Simulation summary

compound	symmetry	case	functional	remark	result
Ag<sub>2</sub>Ga<sub>2</sub>Se<sub>3</sub>Po	No. 5	point defect V<sub>Po</sub>[0], 32-atom host supercell	LDA	-	theoretical widest band gap in the vicinity of the Fermi level 0.511 eV; theoretical HOMO-LUMO gap 0.511 eV
FeN<sub>2</sub> (iron pernitride)	No. 58	(010) slab, 4.6 Å thick film	LDA	-	net magnetization 0.36 Bohr magnetons per atom
PbGe<sub>4</sub>	No. 44	-	PBEsol	-	DOS within ~0.4 eV of E<sub>F</sub> 0.119 states/eV per atom
Ti<sub>5</sub>Ta (10-10)	No. 189	8.7 Å thick film	PBEsol	doubtful: the cells may differ in a second way, such as a distortion that only some of them made, so their differences needn't come from the stated change	work function Φ 3.31 eV
ZrNbTiGe<sub>2</sub>	No. 65	-	r²SCAN	-	density 7.215 g/cm³; mean nearest-neighbour (NN) spacing 2.633 Å; a-axis lattice constant 9.665 Å; lattice parameter b 9.787 Å; cell parameter along the c axis 3.672 Å; average distance between Zr and its 6 nearest neighbours 2.771 Å
Y5ScN6	C2/m	-	PBEsol	-	average volume per atom 13.8 Å³ per atom
ordered Cd<sub>0.5</sub>Zn<sub>0.5</sub>S (100)	No. 115	9.8 Å thick film	LDA	doubtful: it includes the strain energy of another functional's geometry	surface energy σ 0.65 J m⁻²
Zn2SnSe4	P-42m	-	SOGGA11	-	average volume per atom 29.2 Å³ per atom
MnFePd<sub>2</sub>Ni<sub>4</sub>	No. 123	at a (001) biaxial strain of +0.5%	LDA	-	DOS within ~0.4 eV of E<sub>F</sub> 0.911 states/eV per atom; maximum local spin moment 3.249 Bohr magnetons
Ir<sub>5</sub>Rh<sub>4</sub> (100)	No. 139	4.0 Å thick film	PBEsol	-	DOS within ~0.2 eV of E<sub>F</sub> 1.858 states/eV per atom
V<sub>6</sub>W<sub>5</sub>Mo (001)	No. 71	6.4 Å thick film	r²SCAN+SOC	doubtful: it includes the strain energy of another functional's geometry	surface energy σ 3.24 J m⁻²
K<sub>2</sub>MgCoH<sub>6</sub>	No. 147	point defect Li<sub>i</sub>[0], 30-atom host supercell	r²SCAN	-	DOS within ~0.4 eV of E<sub>F</sub> 0.238 states/eV per atom
B<sub>5</sub>N<sub>4</sub>As	No. 44	point defect Si<sub>B</sub> (next to 4 N), site fraction 1/25	LDA	-	DOS within ~0.4 eV of E<sub>F</sub> 0.047 states/eV per atom
AgZnGa	P3m1	-	BEEF-vdW	-	DOS within ~0.4 eV of E<sub>F</sub> 0.352 states/eV per atom
Ruddlesden-Popper Sr<sub>3</sub>Fe<sub>2</sub>O<sub>6</sub> (101)	-	3.7 Å thick film	PBEsol	not the ground state	electron affinity 3.31 eV
AlGaSe<sub>3</sub>	No. 9	-	PET-MAD-S 1.6 (machine-learned potential)	-	compression modulus 29 GPa
anatase titanium(IV) oxide	-	point defect Ag<sub>Ti</sub>, site fraction 1/10	PBEsol	-	net spin magnetic moment per cell 1 Bohr magnetons; maximum local spin moment 0.315 Bohr magnetons
Sr8Sb5Te	I-4	-	r²SCAN	-	DOS within ~0.4 eV of E<sub>F</sub> 0.562 states/eV per atom
Nb3W4	R-3m	-	PBEsol	-	DOS within ~0.2 eV of E<sub>F</sub> 0.524 states/eV per atom
PtPdNi<sub>2</sub> (11-20)	No. 166	4.0 Å thick film	PBEsol	-	DOS within ~0.2 eV of E<sub>F</sub> 1.815 states/eV per atom; spin polarization around the Fermi energy -73.97 %; maximum local spin moment 0.920 Bohr magnetons
NiAuSn<sub>6</sub> (10-10)	No. 148	3.7 Å thick film	PBEsol	-	work function Φ 4.39 eV
MgYPdAg (110)	No. 216	12.0 Å thick film	v2-sregTM	-	theoretical electronic band gap 0.00 eV
SrCaPdGa	Amm2	-	r²SCAN+SOC	doubtful: it includes the strain energy of another functional's geometry	formation enthalpy -0.59 eV/atom
InAl<sub>2</sub>As<sub>3</sub>	No. 31	point defect Sn<sub>In</sub>, site fraction 1/4	r²SCAN	doubtful	ΔE<sub>sub</sub> 1.40 eV
CdInSbS (11-20)	No. 160	11.0 Å thick film	HSE06	-	theoretical electronic band gap 1.48 eV
MgLa3Al	Cmcm	(001) surface, 8.2 Å film	PBEsol	-	work function Φ 3.14 eV
fluorite-type radium difluoride (110)	-	9.0 Å thick film	mBEEF	doubtful: it includes the strain energy of another functional's geometry	surface energy σ 0.44 J m⁻²
ordered In<sub>0.8</sub>Ga<sub>0.2</sub>P	No. 82	-	PBEsol	-	compression modulus 70 GPa
In4GaNAs4	I-4	(100) surface, 18.2 Å film	HSE06	-	ionisation energy 5.26 eV
filled skutterudite ThRu<sub>4</sub>P<sub>12</sub>	-	point defect V<sub>P</sub>[0], 34-atom host supercell, chemical potentials taken from the elemental phases	r²SCAN	-	defect formation enthalpy ΔH<sub>f</sub> 3.63 eV
ordered K<sub>0.5</sub>Li<sub>0.5</sub>CuCl<sub>2</sub> (001)	No. 23	4.0 Å thick film	PBEsol	-	electron affinity 2.57 eV
Zr2AgAl	I4/mmm	-	EAM (force field)	-	average volume per atom 20.6 Å³ per atom